Simulation summary

Calculations on Hf3TiCu6 [Amm2] (on the lattice of Hf3TiPt6) with r2SCAN yield a net spin moment of 0.20 μ_B/atom.
Calculations on NbSeSi [P4/nmm] (-1.6% biaxial strain parallel to (001)) with r²SCAN+D3(BJ) yield a density of states N(E) averaged over approximately EF ± 0.2 eV of 0.389 states/eV per atom, a ΔE vs. the undeformed cell of 8.284 meV atom⁻¹ and a mean in-plane stress (negative in compression) of -4.654 GPa.
Calculations on Al₂C₃Ti₅ MAX phase (-1% biaxial strain parallel to (11-20)) with r2SCAN yield a volume of 12.9 Å3/atom.
Calculations on Al₂AsIn₂PSb₂ [Amm2] with HSE06 yield a calculated direct gap Eg,dir of 0.799 eV.